Simulation summary

formula  system  theory  logarithmic average phonon frequency ω_log [meV]
face-centered cubic Pb  mu star: 0.09  PBEsol  5.5